AlScSi (space group I4/mmm)
functional: GGA-PBEsol
elastic modulus C33: 239.2 GPa
elastic modulus C44: 39.08 GPa
intraband plasma frequency ω_p (isotropic average): 4.276 eV
intraband plasma energy for polarisation parallel to the basal plane: 4.337 eV
ħω_p,c: 4.150 eV
mean ρ_0 × λ over crystal directions: 14.45 10⁻¹⁶ Ω m²

Ta4Cu3 (space group P6/mmm)
functional: GGA-PBEsol
elastic modulus C33: 407.3 GPa
elastic modulus C44: 77.08 GPa
Poisson's ratio (Hill): 0.302
polycrystalline longitudinal sound velocity: 4.746 km/s
v_t (polycrystal): 2.526 km/s
θ_D^el: 341.7 K

In3Ir2Ta3 (space group P-62m)
functional: GGA-PBEsol
elastic modulus C33: 356.0 GPa
elastic modulus C44: 95.89 GPa
Poisson's ratio (Hill): 0.311
polycrystalline longitudinal sound velocity: 4.490 km/s
v_t (polycrystal): 2.349 km/s
θ_D^el: 298.8 K

Bi2MgSrK2 (space group P-4m2)
functional: GGA-PBEsol
elastic modulus C33: 31.05 GPa
elastic modulus C44: 6.92 GPa
Poisson's ratio (Hill): 0.274
polycrystalline longitudinal sound velocity: 2.680 km/s
v_t (polycrystal): 1.495 km/s
θ_D^el: 147.0 K

Au3RhTi4 (space group I4/mmm)
functional: GGA-PBEsol
elastic modulus C33: 279.7 GPa
elastic modulus C44: 105.1 GPa
Poisson's ratio (Hill): 0.324
polycrystalline longitudinal sound velocity: 4.810 km/s
v_t (polycrystal): 2.455 km/s
θ_D^el: 327.4 K

TaW3 (space group P4/nmm)
functional: GGA-PBEsol
elastic modulus C33: 483.4 GPa
elastic modulus C44: 128.1 GPa
Poisson's ratio (Hill): 0.299
polycrystalline longitudinal sound velocity: 5.014 km/s
v_t (polycrystal): 2.685 km/s
θ_D^el: 353.6 K

AgRuLa2C (space group P4/mmm)
functional: GGA-PBEsol
elastic modulus C33: 334.6 GPa
elastic modulus C44: 19.16 GPa
intraband plasma frequency ω_p (isotropic average): 4.335 eV
intraband plasma energy for polarisation parallel to the basal plane: 3.727 eV
ħω_p,c: 5.347 eV
mean ρ_0 × λ over crystal directions: 15.03 10⁻¹⁶ Ω m²

TaTi2LaO8 (space group I-4m2)
functional: GGA-PBEsol
elastic modulus C33: 385.1 GPa
elastic modulus C44: 34.57 GPa
Poisson's ratio (Hill): 0.364
polycrystalline longitudinal sound velocity: 6.653 km/s
v_t (polycrystal): 3.079 km/s
θ_D^el: 439.2 K

SrAg2GeCl6 (space group R3)
functional: GGA-PBEsol
elastic modulus C33: 41.93 GPa
elastic modulus C44: 8.23 GPa
Poisson's ratio (Hill): 0.415
polycrystalline longitudinal sound velocity: 3.405 km/s
v_t (polycrystal): 1.297 km/s
θ_D^el: 149.1 K

ordered Zr2Si0.5Sn0.5 (space group I422)
functional: GGA-PBEsol
elastic modulus C33: 241.3 GPa
elastic modulus C44: 101.5 GPa
intraband plasma frequency ω_p (isotropic average): 3.248 eV
intraband plasma energy for polarisation parallel to the basal plane: 2.749 eV
ħω_p,c: 4.065 eV
mean ρ_0 × λ over crystal directions: 20.96 10⁻¹⁶ Ω m²

In5PSb4 (space group R3m)
functional: GGA-PBEsol
elastic modulus C33: 85.96 GPa
elastic modulus C44: 19.25 GPa
Poisson's ratio (Hill): 0.298
empirically estimated Vickers hardness: 3.223 GPa
polycrystalline longitudinal sound velocity: 3.659 km/s
v_t (polycrystal): 1.962 km/s

Ru6ZnSi (space group P4/mmm)
functional: GGA-PBEsol
elastic modulus C33: 405.3 GPa
elastic modulus C44: 133.5 GPa
Poisson's ratio (Hill): 0.338
polycrystalline longitudinal sound velocity: 6.204 km/s
v_t (polycrystal): 3.069 km/s
θ_D^el: 434.2 K

ScGe2NbO8 (space group I-4)
functional: GGA-PBEsol
elastic modulus C33: 296.2 GPa
elastic modulus C44: 56.44 GPa
Poisson's ratio (Hill): 0.341
polycrystalline longitudinal sound velocity: 7.456 km/s
v_t (polycrystal): 3.660 km/s
θ_D^el: 568.8 K

AlGa2AgLa (space group I-4m2)
functional: HSE
elastic modulus C33: 149.7 GPa
elastic modulus C44: 66.14 GPa
Poisson's ratio (Hill): 0.229
polycrystalline longitudinal sound velocity: 4.775 km/s
v_t (polycrystal): 2.830 km/s
θ_D^el: 340.4 K

GeHf2Te3 (space group P-3m1)
functional: GGA-PBEsol
elastic modulus C33: 87.19 GPa
elastic modulus C44: 11.03 GPa
Poisson's ratio (Hill): 0.324
polycrystalline longitudinal sound velocity: 2.993 km/s
v_t (polycrystal): 1.527 km/s
θ_D^el: 175.8 K

InCu2Sn4 (space group R-3m)
functional: GGA-PBEsol
elastic modulus C33: 77.98 GPa
elastic modulus C44: 25.27 GPa
Poisson's ratio (Hill): 0.364
polycrystalline longitudinal sound velocity: 3.485 km/s
v_t (polycrystal): 1.610 km/s
θ_D^el: 191.3 K